DFT results

## Al$_6$CoGe$_2$ (#174)
LAK results
remark: doubtful: it includes the strain energy of another functional's geometry
energy relative to the P-62m order with 50% unlike pairs: 94.55 meV/atom